interstitial C near the interface of nitrided SiO2 on the polar faces of 4H-SiC, 5.9 Å into the 4H-SiC from interface 1, the Si face, (0001), of 4H-SiC against nitrided SiO2, bonded to 1 C + 2 Si at charge +2, bonded to 1 C + 3 Si at charge -2 | HISS (remark: one site in one model; the same calculation in HSE06 missed its lab check) | transition level above valence band of 4H-SiC (+2/+1) 1.09 eV | transition level above valence band of 4H-SiC (+1/0) 1.81 eV